At the PET-OMat-S (machine-learned potential) level, rhombohedral Fe7Cr6 [R-3m, #166] shows a lowest optical phonon at the zone centre (negative if imaginary) of 87.87 cm⁻¹.

At the rVV10 level, tetragonal C4H8I4Sn [P-42_1c, #114] (at 4.5 GPa) shows a lowest optical phonon at the zone centre (negative if imaginary) of -32.46 cm⁻¹.

According to SevenNet-0 (machine-learned potential), triclinic In4Ta2O11 [P-1, #2] has a lowest optical phonon at the zone centre (negative if imaginary) of 44.31 cm⁻¹.

According to PET-OMAD-S (machine-learned potential), orthorhombic Cu3Ga2Sn [Amm2, #38] has a lowest optical phonon at the zone centre (negative if imaginary) of 56.91 cm⁻¹.

At the MACE-MPA-0 (machine-learned potential) level, Rh4Ga3Ge [R3] shows a lowest optical phonon at the zone centre (negative if imaginary) of 101.8 cm⁻¹.

At the PBEsol level, tetragonal MnCo3Pd2Ni2 [P-4m2, #115] shows a lowest optical phonon at the zone centre (negative if imaginary) of 120.9 cm⁻¹.

At the PBEsol level, orthorhombic Cu2TeS [Cmc2_1, #36] shows a lowest optical phonon at the zone centre (negative if imaginary) of 38.43 cm⁻¹.

At the SevenNet-0 (machine-learned potential) level, tetragonal Ni12AlSb3 [P4/mmm, #123] shows a lowest optical phonon at the zone centre (negative if imaginary) of 52.28 cm⁻¹.

At the PBEsol level, CsAuHgO2 [Cmme] shows a lowest optical phonon at the zone centre (negative if imaginary) of -27.50 cm⁻¹.

According to PET-OMat-S (machine-learned potential), Hg2PbBi5 [Cm] (remark: doubtful: it relaxed to a cell whose proportions differ from the given one's by over 8%) has a lowest optical phonon at the zone centre (negative if imaginary) of 14.38 cm⁻¹.

According to MACE-MPA-0 (machine-learned potential), hexagonal ZnGa2GeO6 [P-6m2, #187] has a lowest optical phonon at the zone centre (negative if imaginary) of 65.91 cm⁻¹.

At the HSE06+D3 level, thiourea (CH4N2S) [Pnma, #62] shows a lowest optical phonon at the zone centre (negative if imaginary) of -41.61 cm⁻¹.